Relaxed structures from a DFT study of these cases:
- an O vacancy with added 2 H near the interface of amorphous HfO2 on monolayer WSe2
- an O vacancy near the interface of amorphous HfO2 on monolayer WSe2

They can include metastable forms and reference structures, such as a clean host or a free molecule. Learned potentials proposed many of the starting structures, and made any amorphous part.

A periodic cell (H8Hf50O103Se32W16, charge +2), relaxed in r2SCAN+rVV10:
209
Lattice="13.1978 0 0 0 11.4296 0 0 0 20.1295" pbc="T T T"
Se 2.051 0.683 1.618
Se 5.36 0.72 1.614
Se 8.696 0.689 1.557
Se 11.99 0.696 1.594
Se 0.424 3.546 1.591
Se 3.688 3.523 1.617
Se 7.015 3.543 1.563
Se 10.373 3.535 1.577
Se 2.067 6.413 1.613
Se 5.329 6.407 1.577
Se 8.682 6.436 1.554
Se 11.992 6.401 1.587
Se 0.424 9.268 1.595
Se 3.685 9.305 1.615
Se 7.041 9.295 1.581
Se 10.348 9.278 1.578
W 8.701 2.595 3.212
W 7.031 5.467 3.201
W 10.329 5.453 3.224
W 5.364 8.342 3.219
W 8.688 8.331 3.23
W 7.05 11.197 3.246
W 2.046 2.583 3.28
W 5.373 2.627 3.26
W 11.981 2.594 3.269
W 3.696 5.445 3.258
W 0.415 5.451 3.262
W 2.066 8.323 3.271
W 11.976 8.308 3.256
W 0.415 11.16 3.284
W 3.71 11.185 3.284
W 10.333 11.178 3.251
Se 5.375 6.421 4.845
Se 5.399 0.728 4.938
Se 8.694 0.716 4.912
Se 11.963 0.693 4.94
Se 3.689 3.546 4.918
Se 0.405 3.562 4.944
Se 7.08 3.571 4.858
Se 10.317 3.561 4.907
Se 2.05 6.416 4.919
Se 8.672 6.413 4.874
Se 11.955 6.402 4.922
Se 0.412 9.251 4.943
Se 3.733 9.267 4.92
Se 7.027 9.275 4.893
Se 10.324 9.268 4.919
Se 2.059 0.682 4.957
H 6.035 6.607 6.943
O 5.499 3.62 7.198
H 2.807 5.181 7.203
H 8.308 7.177 7.349
H 0.339 0.207 7.553
O 3.435 5.772 7.638
Hf 5.769 1.787 7.841
O 1.004 2.061 7.781
O 0.081 10.731 7.777
O 6.074 6.462 7.903
O 10.963 2.349 7.957
O 3.541 8.939 7.981
O 8.273 7.837 8.056
O 7.364 0.757 8.25
O 4.111 0.763 8.375
O 0.876 7.699 8.427
O 13.101 4.934 8.54
Hf 12.696 3.042 8.639
Hf 5.03 4.754 8.715
Hf 2.802 7.337 8.813
O 10.583 6.278 8.928
O 11.773 8.597 8.909
Hf 2.426 1.865 9.108
O 3.245 3.77 9.3
Hf 0.357 9.578 9.296
O 5.847 9.726 9.255
Hf 3.854 10.318 9.322
Hf 6.561 7.862 9.395
Hf 9.903 8.134 9.387
O 8.743 3.674 9.541
Hf 12.6 6.62 9.452
Hf 10.006 1.983 9.598
O 5.751 2.764 9.57
O 1.997 11.357 9.687
O 4.533 6.866 9.901
Hf 7.741 11.125 9.9
O 9.795 11.236 9.888
O 8.207 9.149 10.019
O 6.364 5.242 10.229
O 0.818 2.806 10.263
O 2.333 8.981 10.26
O 11.777 1.269 10.407
O 11.258 3.576 10.42
Hf 9.848 5.131 10.545
O 1.839 6.199 10.494
O 8.234 1.462 10.867
Hf 7.154 3.338 10.944
O 8.907 6.96 10.885
O 13.181 8.018 11.007
O 13.067 10.604 11.041
Hf 2.204 4.305 11.051
O 3.028 1.839 11.161
O 11.583 6.09 11.272
O 10.526 8.952 11.265
O 4.185 10.725 11.376
O 6.402 7.91 11.512
Hf 11.132 11.035 11.539
O 7.008 10.524 11.729
Hf 5.238 6.148 11.833
Hf 1.745 11.278 11.793
Hf 12.568 2.63 11.908
O 8.718 4.294 12.002
Hf 1.799 7.789 11.957
Hf 8.461 8.697 12.149
O 3.711 4.857 12.173
O 6.306 1.923 12.31
O 0.805 4.219 12.439
O 3.821 7.864 12.384
Hf 4.428 1.274 12.462
O 6.177 4.446 12.591
Hf 11.732 7.642 12.603
Hf 5.253 9.389 12.658
O 0.732 1.301 12.771
O 11.203 1.255 12.83
O 9.354 10.634 12.928
O 1.508 9.593 12.962
Hf 7.64 0.49 13.192
O 2.967 0.259 13.421
O 0.54 7.041 13.377
O 11.812 3.694 13.457
O 11.962 9.581 13.509
O 9.785 8.068 13.584
O 7.09 8.915 13.725
O 5.577 11.321 13.652
O 8.557 2.201 13.77
Hf 7.851 4.204 13.847
O 3.724 2.622 13.871
O 5.237 6.397 13.978
O 7.958 6.229 14.117
O 11.512 6.249 14.129
Hf 0.036 5.09 14.226
Hf 10.494 2.448 14.388
Hf 4.447 4.438 14.381
Hf 1.966 1.689 14.525
O 2.743 5.562 14.584
O 4.682 9.041 14.65
O 9.624 4.307 14.803
Hf 0.513 9.676 14.783
Hf 10.317 9.943 14.862
O 0.695 3.206 14.962
O 6.328 3.844 15.095
O 7.683 11.279 15.129
Hf 9.751 6.384 15.17
Hf 6.664 7.537 15.15
Hf 3.411 7.291 15.277
O 10.209 0.632 15.358
O 1.376 11.339 15.429
Hf 5.597 10.724 15.607
O 1.764 8.467 15.744
O 12.107 10.353 15.869
O 10.411 8.217 15.99
O 11.429 2.615 16.26
O 13.029 5.232 16.296
O 5.156 7.01 16.353
O 2.417 2.094 16.479
O 4.337 4.043 16.512
O 8.083 7.032 16.467
O 6.586 9.307 16.625
O 6.114 1.107 16.664
Hf 8.359 0.671 16.93
O 8.265 2.756 16.871
O 4.032 11.068 16.869
Hf 0.215 3.225 16.997
O 9.968 5.441 17.025
O 9.737 10.441 17.025
Hf 11.464 0.484 17.125
Hf 6.321 3.405 17.081
O 2.896 6.63 17.091
O 12.693 7.96 17.417
Hf 2.029 0.167 17.456
O 0.138 1.175 17.567
Hf 10.101 3.503 17.723
Hf 1.596 7.963 17.925
Hf 10.777 8.78 17.902
O 6.616 5.15 17.965
O 10.007 1.446 18.138
Hf 3.301 3.166 18.059
Hf 12.357 6.034 18.142
Hf 4.819 6.451 18.217
Hf 8.44 6.456 18.346
O 1.46 9.945 18.314
O 1.483 3.779 18.363
O 11.94 3.99 18.41
Hf 5.144 0.535 18.466
O 7.372 11.403 18.527
Hf 6.984 9.363 18.61
O 5.303 2.617 18.654
O 8.83 8.497 18.703
O 11.817 10.44 18.654
O 3.175 1.183 18.805
O 10.689 6.954 18.846
H 12.774 10.302 18.815
O 6.495 7.424 18.926
O 3.621 8.029 18.93
O 3.692 4.986 19.146
O 0.819 6.529 19.057
O 8.956 4.496 19.172
H 4.053 8.866 19.221
O 5.23 10.138 19.239
H 2.78 5.314 19.291
H 8.299 4.072 19.744

A periodic cell (H8Hf50O103Se32W16, charge -2), relaxed in r2SCAN+rVV10:
209
Lattice="13.1978 0 0 0 11.4296 0 0 0 20.1295" pbc="T T T"
Se 5.327 0.692 1.377
Se 6.963 3.494 1.545
Se 10.326 3.486 1.544
Se 5.295 6.396 1.527
Se 8.655 6.388 1.488
Se 10.341 9.232 1.547
Se 2.052 0.612 1.649
Se 8.642 0.625 1.578
Se 11.969 0.659 1.567
Se 0.405 3.49 1.577
Se 3.686 3.462 1.62
Se 11.97 6.342 1.57
Se 2.032 6.363 1.588
Se 0.392 9.213 1.578
Se 3.641 9.315 1.633
Se 7.033 9.301 1.567
W 5.349 2.396 3.239
W 8.663 2.56 3.193
W 11.947 2.55 3.248
W 0.393 5.391 3.249
W 3.692 5.436 3.224
W 10.286 5.406 3.192
W 6.992 5.469 3.156
W 5.336 8.309 3.183
W 8.707 8.263 3.19
W 11.948 8.253 3.235
W 10.347 11.108 3.231
W 6.833 11.262 3.225
W 2.02 2.538 3.272
W 2.006 8.262 3.258
W 0.353 11.093 3.275
W 3.866 11.243 3.271
Se 7.008 3.533 4.814
Se 5.356 6.408 4.818
Se 8.635 6.366 4.848
Se 7.014 9.267 4.828
Se 2.069 0.614 4.919
Se 8.637 0.65 4.861
Se 11.933 0.66 4.941
Se 0.378 3.505 4.932
Se 3.704 3.499 4.877
Se 10.271 3.518 4.879
Se 11.918 6.342 4.898
Se 2.035 6.352 4.904
Se 0.378 9.193 4.935
Se 10.3 9.213 4.9
Se 3.713 9.258 4.891
Se 5.425 0.718 5.149
H 2.931 5.893 7.012
H 5.862 6.702 7.004
O 5.45 3.491 7.268
H 8.496 7.109 7.268
H 0.377 0.383 7.501
O 3.527 6.143 7.736
O 0.137 10.901 7.739
O 0.969 2.116 7.781
O 11.028 2.516 7.852
O 6.144 6.365 7.872
O 8.421 7.755 7.988
Hf 5.895 1.745 8.065
O 2.824 9.416 8.229
O 4.02 0.967 8.316
O 13.129 5.096 8.501
Hf 12.734 3.221 8.612
O 1.049 7.713 8.568
Hf 5.004 4.754 8.705
O 11.95 8.678 8.934
O 6.067 11.169 8.943
O 10.701 6.418 9.036
Hf 2.396 1.914 9.108
O 3.18 3.811 9.146
Hf 2.989 7.545 9.144
Hf 0.672 9.695 9.124
Hf 10.021 8.283 9.304
Hf 4.104 10.495 9.3
Hf 10.023 2.03 9.404
O 5.011 8.546 9.363
Hf 6.846 7.512 9.459
O 8.83 3.741 9.586
Hf 12.747 6.733 9.579
O 5.786 2.969 9.693
O 9.882 11.245 9.71
O 2.1 11.417 9.825
O 8.128 9.22 9.861
Hf 7.825 11.263 9.914
O 6.498 5.547 10.15
O 0.862 2.956 10.243
O 4.056 6.037 10.243
O 11.805 1.337 10.304
O 11.348 3.663 10.349
Hf 9.933 5.201 10.597
O 1.634 6.274 10.622
O 8.806 7.039 10.722
O 2.254 9.062 10.659
Hf 7.339 3.246 10.949
Hf 2.394 4.402 10.996
O 13.061 10.582 10.956
O 8.463 1.435 11.131
O 3.191 2.12 11.139
O 13.122 8.037 11.229
O 10.492 8.996 11.224
O 11.572 6.085 11.411
O 4.298 10.774 11.365
Hf 11.171 11.109 11.367
O 6.396 7.852 11.588
O 7.059 10.5 11.706
Hf 12.666 2.667 11.824
Hf 1.708 11.001 11.85
Hf 5.264 6.055 11.885
O 8.883 4.316 12.098
Hf 8.448 8.745 12.068
O 6.306 1.857 12.242
Hf 1.725 7.754 12.162
Hf 4.394 1.291 12.437
O 0.9 4.262 12.391
O 6.367 4.412 12.446
O 3.783 4.678 12.4
O 3.823 7.814 12.475
Hf 5.283 9.37 12.621
O 0.771 1.254 12.672
O 11.258 1.255 12.741
Hf 11.695 7.665 12.681
O 9.371 10.661 12.894
Hf 7.649 0.504 13.153
O 1.363 9.508 13.188
O 2.959 0.162 13.372
O 11.806 3.715 13.362
O 9.733 8.034 13.503
O 0.437 7.122 13.64
O 7.152 8.931 13.715
O 11.898 9.535 13.688
O 5.608 11.3 13.657
O 8.545 2.243 13.808
Hf 7.838 4.219 13.887
O 3.7 2.475 14.001
Hf 0.058 5.059 14.147
O 7.974 6.216 14.086
O 5.241 6.289 14.058
O 11.449 6.192 14.164
Hf 10.53 2.413 14.252
Hf 4.259 4.365 14.444
Hf 1.883 1.526 14.484
O 2.652 5.614 14.582
O 4.802 8.993 14.642
O 0.711 3.136 14.844
Hf 10.209 10.038 14.812
O 6.226 3.852 15.038
O 9.597 4.255 15.122
Hf 6.646 7.53 15.104
Hf 0.329 9.387 15.082
O 7.73 11.331 15.13
Hf 9.748 6.476 15.157
O 10.261 0.656 15.277
Hf 3.498 7.295 15.265
O 1.211 11.24 15.453
Hf 5.631 10.722 15.6
O 2.072 8.603 15.787
O 10.168 8.332 15.941
O 11.508 2.606 16.096
O 11.928 10.292 16.055
O 13.161 5.186 16.164
O 7.959 6.818 16.442
O 5.193 7.087 16.409
O 2.293 2.078 16.486
O 4.216 3.994 16.529
O 6.692 9.325 16.604
O 6.082 1.121 16.658
O 12.904 8.005 16.819
O 4.005 11.073 16.812
O 8.133 2.853 16.858
Hf 0.249 3.213 16.907
Hf 8.305 0.77 16.96
Hf 11.411 0.58 17.132
Hf 6.198 3.392 17.05
O 10.22 5.819 17.083
O 2.951 6.577 17.076
O 9.618 10.598 17.119
Hf 10.092 3.721 17.26
Hf 1.97 0.139 17.416
O 0.089 1.189 17.599
Hf 1.69 8 17.845
Hf 10.809 8.905 17.796
Hf 12.38 6.11 17.914
O 9.968 1.675 17.985
O 6.455 5.13 18.023
Hf 3.218 3.12 18.103
O 11.903 4.086 18.169
Hf 4.741 6.467 18.242
Hf 8.173 6.422 18.343
O 1.397 9.945 18.308
O 1.421 3.782 18.367
Hf 5.098 0.51 18.478
O 7.325 0.039 18.555
O 5.232 2.6 18.631
O 8.879 8.364 18.574
Hf 7.083 9.418 18.591
O 11.7 10.562 18.713
O 3.121 1.135 18.79
O 9.007 4.557 18.913
O 0.806 6.61 18.881
O 11.279 7.404 18.922
O 6.469 7.478 18.898
O 3.602 8.068 18.927
H 12.617 10.464 19.025
O 3.638 4.965 19.144
O 5.243 10.052 19.092
H 4.097 8.9 19.169
H 2.728 5.285 19.307
H 8.523 3.99 19.533
